oxygen interstitial (O_i) in amorphous InGaZnO₄ (mean over 3 sites with 1 Ga + 2 Zn around the defect's anion) was studied in HSE06 (remark: a learned potential made the glass; not checked against measurements; it may sooner change its charge at some sites; a lower hop is often missed), where its lowest single-hop barrier (charge -2, the spare oxide ion moves on) equals 1.06 eV.

Within r²SCAN, missing oxygen atom in amorphous In-Ti oxide with an In-to-Ti atomic ratio of 5:1 (site average) (remark: a learned potential made the glass; not checked against measurements) is found to have a lowest vacancy hopping barrier for a single hop in the +2 charge state of 0.55 eV.

interstitial H in amorphous In-W oxide (In:W = 5:1) (mean over 7 sites with 2 In around the site) was studied in HSE06 (remark: a learned potential made the glass; not checked against measurements; in r2SCAN it would probably ionise first at some sites), where its ΔE‡ of the lowest-barrier H hop among metals, defect charge -1 equals 0.64 eV.

interstitial molecular N₂ in amorphous indium zinc oxide (In:Zn = 1:3) (average over sites adjacent to voids) was studied in DD-PBE0 (remark: a learned potential made the glass; not checked against measurements; a lower hop is often missed; one hop doesn't show how mobile it is; the sites that gave a value needn't be typical), where its minimum energy barrier for one N₂ hop to another site at charge 0 equals 1.47 eV.

Within HSE06, an interstitial N₂ molecule in amorphous In-Ga-Zn oxide (In:Ga:Zn = 3:1:1) (average over sites adjacent to voids) (remark: a learned potential made the glass; not checked against measurements; a lower hop is often missed; one hop doesn't show how mobile it is) is found to have a minimum energy barrier for one N₂ hop to another site at charge 0 of 2.27 eV.

Within r²SCAN, Cl on O's site in amorphous In-Ga oxide (In:Ga = 1:1) (mean over sites) (remark: a learned potential made the glass; not checked against measurements; a lower hop is often missed; one hop doesn't show how mobile it is) is found to have a lowest energy barrier for one Cl jump between sites at charge state +1 of 1.86 eV.

Within r²SCAN, one Cl atom replacing one O atom in amorphous In-Ga-Zn oxide (In:Ga:Zn atomic ratio 4:1:1) (site average) (remark: a learned potential made the glass; not checked against measurements; a lower hop is often missed; one hop doesn't show how mobile it is; the sites that gave a value needn't be typical) is found to have a lowest energy barrier for one Cl jump between sites at charge state +1 of 1.10 eV.

Within r²SCAN, one Cl atom replacing one O atom in amorphous In-Ga-Zn oxide (In:Ga:Zn atomic ratio 1:3:6) (site average) (remark: a learned potential made the glass; not checked against measurements; a lower hop is often missed; one hop doesn't show how mobile it is; the sites that gave a value needn't be typical) is found to have a lowest energy barrier for one Cl jump between sites at charge state +1 of 1.18 eV.

Within HSE06, interstitial O in amorphous In-Ga-Zn oxide (In:Ga:Zn = 4:2:3) (mean over sites) (remark: a learned potential made the glass; not checked against measurements; it may sooner change its charge at most sites; a lower hop is often missed) is found to have a lowest single-hop barrier (charge 0, the O-O bond passes to another pair of O) of 1.37 eV.

an O vacancy holding one H in amorphous In-Ga-Sn oxide (In:Ga:Sn = 4:1:1) (mean over sites) was studied in r²SCAN (remark: a learned potential made the glass; not checked against measurements; in r2SCAN it would probably ionise first at some sites), where its min. single-hop energy barrier for hydroxyl formation from H bound to metal, charge state +1 equals 1.02 eV and its ΔE‡ of the lowest-barrier H hop among metals, defect charge +1 equals 1.80 eV.

Within HISS, fluorine substituting for oxygen in amorphous gallium zinc oxide with Ga:Zn = 5:1 (site average) (remark: a learned potential made the glass; not checked against measurements; a lower hop is often missed; one hop doesn't show how mobile it is) is found to have a lowest energy barrier for one F jump between sites at charge state +1 of 1.34 eV.

interstitial molecular H₂ in amorphous indium gallium oxide (In:Ga = 1:2) (average over sites adjacent to voids) was studied in DD-PBE0 (remark: a learned potential made the glass; not checked against measurements), where its minimum energy barrier for one H₂ hop to another site at charge 0 equals 0.91 eV.

Within DD-PBE0, oxygen vacancy (V_O) in amorphous indium hafnium zinc oxide with In:Hf:Zn = 3:1:2 (site average) (remark: a learned potential made the glass; not checked against measurements) is found to have a lowest vacancy hopping barrier for a single hop in the +2 charge state of 0.54 eV.

an interstitial N2 molecule in amorphous In-Ga oxide (In:Ga = 3:1) (mean over sites beside voids) was studied in HISS (remark: a learned potential made the glass; not checked against measurements; a lower hop is often missed; one hop doesn't show how mobile it is), where its minimum energy barrier for one N₂ hop to another site at charge 0 equals 1.85 eV.

Within HSE06, an interstitial N2 molecule in amorphous In-Ga-Zn oxide (In:Ga:Zn = 3:2:1) (mean over sites beside voids) (remark: a learned potential made the glass; not checked against measurements; a lower hop is often missed; one hop doesn't show how mobile it is) is found to have a minimum energy barrier for one N₂ hop to another site at charge 0 of 1.59 eV.

H interstitial in an amorphous Sn-Zn mixed oxide (Sn:Zn = 2:1 by moles of metal) (site average) was studied in HSE06 (remark: a learned potential made the glass; not checked against measurements; in r2SCAN it would probably ionise first at most sites; a larger cell would probably lower r2SCAN's barrier at some sites), where its ΔE‡ of the lowest-barrier H hop among metals, defect charge -1 equals 0.83 eV.

H_i in a-In-Ga-Sn-O (In:Ga:Sn = 1:1:1) (site average) was studied in DD-PBE0 (remark: a learned potential made the glass; not checked against measurements; in r2SCAN it would probably ionise first at some sites; a larger cell would probably lower r2SCAN's barrier at some sites), where its min. single-hop energy barrier for hydroxyl formation from H bound to metal, charge state -1 equals 1.06 eV.